Simulation summary

BiSc3S6 (P2_1/m, monoclinic) by r2SCAN shifted to the HSE06 gap with spin–orbit coupling -> refractive index for 589 nm light polarised at an angle of 50° to the a-axis 3.37, refractive index n_b at 589 nm 3.51, n(589 nm) at 30° from c 3.52
RbK2TlI4 (P2/m, monoclinic) by r2SCAN+rVV10 shifted to the HSE06 gap -> refractive index at 589 nm nearly normal to the bc plane 1.92, refractive index n_b at 589 nm 1.93, n(589 nm) at 7° from c 1.93
Ca3SnF2 (Cmcm, orthorhombic) by r2SCAN shifted to the HSE06 gap -> n_a(589 nm) 5.84, refractive index n_b at 589 nm 3.71, n_c(589 nm) 5.72
C6H4CuN4O2 (P2_12_12_1, orthorhombic) by r2SCAN+rVV10 shifted to the HSE06 gap -> n_a(589 nm) 1.82, refractive index n_b at 589 nm 1.66, n_c(589 nm) 2.18
C3H4N6O (P2_1/c, monoclinic) by r2SCAN+rVV10 shifted to the HSE06 gap -> refractive index for 589 nm light polarised at an angle of 30° to the a-axis 1.66, refractive index n_b at 589 nm 1.72, n(589 nm) at 38° from c 1.98
AgPdRhF6 (P4_2nm, tetragonal) by r2SCAN shifted to the HSE06 gap -> n_⊥c (λ = 589 nm) 3.09, n_c(589 nm) 2.87
KTbHgBr6 (P-31c, trigonal) by r2SCAN+rVV10 shifted to the HSE06 gap -> n_⊥c (λ = 589 nm) 1.96, n_c(589 nm) 1.91
CaTiO(PO4) (C2/c, monoclinic) by r2SCAN+U shifted to the HSE06 gap -> refractive index at 589 nm normal to the bc plane 1.74, refractive index n_b at 589 nm 1.81, n_c(589 nm) 1.93
FeAlH3 (Cmcm) by r2SCAN+rVV10 shifted to the HSE06 gap -> n_a(589 nm) 3.33, refractive index n_b at 589 nm 2.97, n_c(589 nm) 3.01
BaMnCl6 (C2/c, monoclinic) by r2SCAN+U+rVV10 shifted to the HSE06 gap -> n(589 nm) at 23° from c 2.39, refractive index for 589 nm light polarised at an angle of 24° to the a-axis 2.52, refractive index n_b at 589 nm 2.79
CsSrHgF6 (Imma, orthorhombic) by r2SCAN shifted to the HSE06 gap -> n_a(589 nm) 2.11, refractive index n_b at 589 nm 1.49, n_c(589 nm) 2.34
Bi14O20(SO4) (Cm) by r2SCAN shifted to the HSE06 gap with spin–orbit coupling -> refractive index at 589 nm for light polarized nearly perpendicular to the ab plane 2.38, refractive index for 589 nm light polarised at an angle of 4° to the a-axis 2.39, refractive index n_b at 589 nm 2.41